First-principles data

We ran HSE06@PBE on Ge2 Mg1 O6 Zn1 (R3) (in the unit cell of MgZnSn2O6) and found that its calculated energy gap is 3.36 eV.
We ran GGA-PBEsol on a sheet of MnP2GeTe6 and found that its mean nearest-neighbour distance is 2.515 Å, its vertical distance between the top and bottom atoms is 3.317 Å, its lattice parameter a is 6.786 Å and its mean distance between the Te site and its first-shell neighbors is 2.561 Å.
When Mg2 N4 Si1 Sn1 (I-4) (-1.5% equibiaxial strain in (100)) is calculated with GGA-PBEsol, the calculated energy gap is 2.10 eV.
When α-Bi2Se3 (-1% equibiaxial strain in (0001)) is calculated with DFT-LDA (remark: doubtful: the gap is so narrow that the bands may be crossed or inverted), the calculated minimum direct energy gap is 0.089 eV. In the lab, unstrained Bi2Se3 (tetradymite, R-3m) shows a band gap of 0.27 eV (298 K).
When a 2D sheet of Bi1 Cd1 Cl1 Se2 is calculated with WC, the hole eff. mass (directional harmonic avg.) is 0.376 mₑ.
We ran r²SCAN on the magnesium zinc oxide Mg3ZnO4 (Pm-3m) (under 20 GPa) and found that its lowest zone-centre optic mode frequency (negative when imaginary) is 208.6 cm-1 and its average electronic part of the relative permittivity is 3.326.
We ran GGA-PBE on Mo1 S3 Se1 V1 (P3m1) and found that its density of states within about 0.2 eV of the Fermi energy is 0.336 states/eV per atom, its spin polarization near EF is -45.61 % and its maximum local spin moment is 0.721 μ_B.
We ran PBE+D3 on BaAl4 (I4/mmm) (+3% biaxial strain in the (001) plane) and found that its lowest zone-centre optic mode frequency (negative when imaginary) is 63.42 cm-1.
When the niobium aluminum carbide Nb3AlC2 (P6_3/mmc) is calculated with GGA-PBEsol, the volume is 13.2 Å³ per atom.
We ran WC on Ge3 Ni1 Si3 Ti5 (Imm2) and found that its density of states within about 0.4 eV of the Fermi energy is 0.703 states/eV per atom.
We ran PBE+D3(BJ) on W4Se7Te (Cm) and found that its lattice parameter a is 26.54 Å, its length of lattice vector b is 3.308 Å, its cell length c is 5.723 Å, its crystal density is 9.584 g/cc, its mean nearest-neighbour distance is 2.551 Å and its interaxial angle β in the conventional cell is 102.4 degrees.
When the hafnium titanium tungsten oxide HfTi2WO8 (Imm2) is calculated with WC (remark: doubtful: it includes the strain energy of another functional's geometry), the formation enthalpy is -2.97 eV/atom.
We ran PBE+D3(BJ) on Cd2I3Cl (R-3m) and found that its C33 is 20.13 GPa, its C44 is 4.70 GPa and its isotropic Poisson ratio (VRH) is 0.291.
When ZnCdPbO3 (P4mm) (at 6 GPa) is calculated with r²SCAN+rVV10, the volume is 14.0 Å³ per atom.
When CuZn2InSe4 (I-42m) (at 0.5 GPa) is calculated with GGA-PBE, the volume is 24.3 Å³ per atom.
We ran r²SCAN on the vanadium nickel silicide VNiSi (F-43m) and found that its volume is 13.5 Å³ per atom.